monoclinic HfO2 in P21/c, monoclinic, complex of sulfur replacing oxygen and tungsten replacing hafnium, charge 0, spin 1, on the O site with 3 Hf at a mean 2.08 Å, about C1 symmetry, nucleus: Hf with 7 O at 2.04 to 2.23 Å, 3.49 Å from the atom with the most spin by DD-PBE0 on HSE06 geometries (remark: hardly checked against measurements for such a metal; the isotropic part lacks core polarization) => isotropic component of the ¹⁷⁷Hf hyperfine tensor 5.59 MHz, ¹⁷⁷Hf anisotropic hyperfine parameter b (A∥ = a + 2b) 0.27 MHz
HfSiO4 in I41/amd, tetragonal, complex of fluorine replacing oxygen and an oxygen monovacancy, charge 0, spin 1/2, about Cs symmetry, nucleus: Hf with 7 O at 2.08 to 2.27 Å, 2.98 Å from the atom with the most spin by DD-PBE0 on HSE06 geometries (remark: hardly checked against measurements for such a metal; this charge is never the stable one; the orbital term is left out, and may be large; the isotropic part lacks core polarization) => isotropic component of the ¹⁷⁷Hf hyperfine tensor 46.0 MHz, ¹⁷⁷Hf anisotropic hyperfine parameter b (A∥ = a + 2b) 2.67 MHz
ZrHfO4 in Pc, monoclinic, complex of aluminum replacing hafnium and lanthanum replacing hafnium, polar orthorhombic phase, Hf and Zr in alternate (001) planes, charge -1, spin 1/2, about C1 symmetry, nucleus: Hf with 7 O at 2.08 to 2.20 Å, 3.55 Å from the atom with the most spin by HSE06 hybrid DFT (remark: this charge is never the stable one; the isotropic part lacks core polarization) => isotropic component of the ¹⁷⁷Hf hyperfine tensor -10.8 MHz, ¹⁷⁷Hf anisotropic hyperfine parameter b (A∥ = a + 2b) 0.35 MHz
α-Al2O3 in R-3c, rhombohedral, complex of hafnium replacing aluminum and nitrogen replacing oxygen, charge -1, spin 1/2, about C1 symmetry, nucleus: Hf with 1 N at 2.05 Å and 5 O at 2.06 to 2.21 Å, part of the defect and with the most spin by DD-PBE0 on HSE06 geometries (remark: hardly checked against measurements for such a metal; the orbital term is left out, and may be large; the isotropic part lacks core polarization) => isotropic component of the ¹⁷⁷Hf hyperfine tensor -79.9 MHz, ¹⁷⁷Hf anisotropic hyperfine parameter b (A∥ = a + 2b) -19.5 MHz
baddeleyite (ZrO2), complex of hafnium replacing zirconium and an oxygen interstitial, charge -1, spin 1/2, about C1 symmetry, nucleus: Hf with 7 O at 2.05 to 2.26 Å, part of the defect, 3.23 Å from the atom with the most spin by PBEsol on HSE06 geometries (remark: this charge is never the stable one; the isotropic part lacks core polarization) => isotropic component of the ¹⁷⁷Hf hyperfine tensor -9.63 MHz, ¹⁷⁷Hf anisotropic hyperfine parameter b (A∥ = a + 2b) -0.32 MHz
AlN, complex of hafnium replacing aluminum and titanium replacing aluminum, charge +1, spin 1/2, about Cs symmetry, nucleus: Hf with 5 N at 2.01 to 2.90 Å, part of the defect, 3.15 Å from the atom with the most spin by r2SCAN on HSE06 geometries (remark: hardly checked against measurements for such a metal; the isotropic part lacks core polarization) => isotropic component of the ¹⁷⁷Hf hyperfine tensor -6.92 MHz, ¹⁷⁷Hf anisotropic hyperfine parameter b (A∥ = a + 2b) 1.70 MHz
quartz-type GeO2, complex of aluminum replacing germanium and hafnium replacing germanium, charge 0, spin 1/2, about C1 symmetry, nucleus: Hf with 4 O at 1.91 to 2.03 Å, part of the defect, 2.03 Å from the atom with the most spin by HSE06 hybrid DFT (remark: HSE06, which gave the structure, may spread the hole too far; the isotropic part lacks core polarization) => isotropic component of the ¹⁷⁷Hf hyperfine tensor -23.1 MHz, ¹⁷⁷Hf anisotropic hyperfine parameter b (A∥ = a + 2b) 4.43 MHz